Simulation summary

Q: What does HSE06 on r2SCAN geometries give for an O atom (bonded to 1 In, 1 Ga and 2 Zn; 3.61 Å from the defect) at interstitial H (charge +1; as a hydroxyl; nearest metals Ga at 2.5 Å, Ga at 2.6 Å, Ga at 2.7 Å, In at 2.8 Å and Zn at 2.8 Å) in amorphous InGaZnO₄ generated with a cooling rate of 270 K/ps (remark: such values missed their lab check; a learned potential made the glass)?
A: The ¹⁷O quadrupole coupling C_Q (eQV_zz/h) is 2.37 MHz.